SiO2(101) (α-cristobalite, 4.9 single silanols/nm²), band of the antisymmetric C-H stretch of CH3 bonded to N (the lower in wavenumber of 2 such; 3 modes per cell) at the reacting site after the step O-SiMe3* + Sn(NMe2)4 → O-Sn(NMe2)3* + SiMe3(NMe2) (earlier: SiMe3(NMe2) binds at O-H and loses NMe2 as HNMe2), 1.6 nm² cell / rev-vdW-DF2 (remark: such values missed their lab check in r2SCAN+rVV10; the product may have lower forms) / intensity-weighted band center in the harmonic approximation: 2948 cm^-1